Calculated properties

MnFe2F8 (space group I-42m), (101) surface, 4.3 Å film by HISS (remark: not the ground state) -> calculated band gap Eg 4.04 eV
LaB3O6 (space group C2/c), As substituting for O (site 1 of 3), 1 in 36 by r²SCAN -> total magnetic moment per cell 1 μB, highest spin moment of any atom 0.279 μB
In3S4 (space group I4_1/amd), germanium on the indium site (Ge_In) (6-fold site), 1 out of 12 by r²SCAN -> length of lattice vector a 7.809 Å, c-axis length 10.99 Å, average nearest-neighbor distance at the 6-coordinate dopant site 2.714 Å, change in average atomic volume -0.631 %
Ti2IrNiCu2Al2 (space group P-4m2), neutral aluminum-on-iridium antisite defect (Al_Ir), supercell of 32 atoms by r²SCAN -> average DOS within approximately ±0.4 eV of the Fermi level 0.460 states/eV per atom
ZrS (space group P4/nmm), magnesium on the zirconium site (Mg_Zr), doped with 12.5% magnesium by GFN1-xTB (tight binding) -> average DOS within approximately ±0.4 eV of the Fermi level 3.275 states/eV per atom
V2NiAu (space group P4/mmm), neutral V-on-Au antisite, 32-atom cell by MVS -> average DOS within approximately ±0.4 eV of the Fermi level 1.078 states/eV per atom
Cu4Mg2SiGeSe3S5 (space group Cm) by PBEsol -> harmonic mean of the directional hole effective masses 0.410 m_0, enthalpy of mixing ΔH_mix from the Amm2 end members Cu4Mg2SiGeS8 and Cu4Mg2SiGeSe8 4.431 meV per atom
CaV2O6 (space group C2/c) by r²SCAN -> calculated band gap Eg 3.52 eV
Au (space group Fm-3m), substitutional arsenic (As_Au), 1 out of 27 by HSE06 -> substitutional energy 0.60 eV
Co6Pd (space group R-3m), iridium on the cobalt site (Ir_Co) (site 1 of 3), doped with 16.7% iridium by PBEsol+DMFT -> long-time d-shell moment in the paramagnet (maximum over sites) 1.159 μB, maximum equal-time d-shell moment 1.743 μB
Cd5HgS2Se4 (space group P3) by optB86b-vdW (remark: doubtful: it includes the strain energy of another functional's geometry) -> formation enthalpy -0.52 eV/atom
Hf6FeNi (space group I4/mmm), (100) slab, thickness t = 8.9 Å by HSE06 -> average DOS within approximately ±0.2 eV of the Fermi level 0.736 states/eV per atom
Hf2Zr2Nb3N7 (space group C2/m) by PBEsol -> average DOS within approximately ±0.4 eV of the Fermi level 0.356 states/eV per atom, G_VRH 150.8 GPa, polycrystalline Young's modulus (Hill) 386.1 GPa, Poisson's ratio (Hill) 0.280, vL (polycrystal) 7.112 km s⁻¹, transverse acoustic velocity vT in polycrystalline form 3.932 km s⁻¹
Co3Pt4Ni (space group I4/mmm), (100) slab, thickness t = 7.5 Å by PBEsol -> electron work function 5.27 eV
Ta3W3C2N4 (space group P3m1) by PBEsol -> K0 383 GPa
Ga6Te4SeS (space group Cm), sheet, 1 layer by HSE12 -> calculated band gap Eg 2.59 eV
MgZr2In5 (space group Pbam), lead on the indium site (Pb_In) (site 2 of 3), 1 out of 20 by HSE12s -> average DOS within approximately ±0.4 eV of the Fermi level 0.388 states/eV per atom
ZrW2O8 (space group Pmn2_1), chlorine on the oxygen site (Cl_O) (site 4 of 6), 1 out of 32 by r2SCAN+rVV10 -> total magnetic moment per cell 1 μB, highest spin moment of any atom 0.376 μB
CoRh2Pd12 (space group C2/m) by SevenNet-0 (machine-learned potential) -> G_VRH 48.25 GPa, polycrystalline Young's modulus (Hill) 132.2 GPa, maximum zone-centre vibrational frequency of the computational cell 176.0 cm^-1, enthalpy of mixing ΔH_mix from the R-3m end members RhPd4 and CoPd4 2.932 meV per atom, Poisson's ratio (Hill) 0.370, vL (polycrystal) 4.544 km s⁻¹
TiNb2Ru3 (space group P4/mmm), (101) slab, thickness t = 11.6 Å by r²SCAN -> avg. NN distance rNN 2.592 Å, distance between the top and bottom atomic planes of the slab 10.31 Å, separation of the closest pair of atoms 2.488 Å
Mn4GaAl, thin film exposing the (100) face, ~8 Å thick ({110} of the parent tetragonal lattice), outermost Al replaced by Si by HSE06 -> net spin moment 2.40 μ_B/atom
FeB4 (space group P6_3/mmc) by PBEsol+DMFT -> calculated band gap Eg 0.00 eV; vs measured: FeB4 (phase not stated): band gap = 0 eV (a metal, no gap)
Pt16ZrSn15 (space group P-6m2) by PBEsol -> average DOS within approximately ±0.4 eV of the Fermi level 0.362 states/eV per atom
Na3CrO4 (space group I-42m), (100) slab, thickness t = 12.5 Å by r2SCAN+rVV10 -> average DOS within approximately ±0.2 eV of the Fermi level 0.312 states/eV per atom, spin polarization ratio near the Fermi energy 100 %, highest spin moment of any atom 1.156 μB